compound	space group	case	theory	frequency of the lowest Γ-point optical mode (negative values denote imaginary frequencies) [cm⁻¹]
Al2NP	Pmc21	-	r2SCAN	149.8
BN	-	atomically thin sheet, +1% biaxial strain in its plane	PBEsol	805.2
CSi$_5$	P-3m1	-	PBEsol	52.19
AlInNSb	Cm	-	PET-MAD-S 1.6 (machine-learned potential)	30.63